Formula	System	Theory	Maximum restoring force F_max on Ge [eV/Å]	Upward shift of the germanium atom where the force is largest [Å]	Ejection angle from the surface normal as the Ge clears the surface [degrees]	Lateral KE of the ejected Ge as it comes clear [eV]	Slab kinetic energy as the Ge atom clears the surface [eV]	Largest substrate-atom displacement u_max at the instant the emitted Ge gets clear [Å]
clean Si0.5Ge0.5(100) p(2x2) slab with tilted dimers	recoil ejection of Ge from the surface, kick 50° from the outward normal at a random open azimuth to the Ge atom, which has 2 Ge-Ge and 1 Ge-Si bonds to the surface and is outermost, 1.22 nm² cell at 0 K, one trajectory after a recoil of 11.74 eV	r²SCAN molecular dynamics	2.43	0.85	75	5.46	0.26	0.58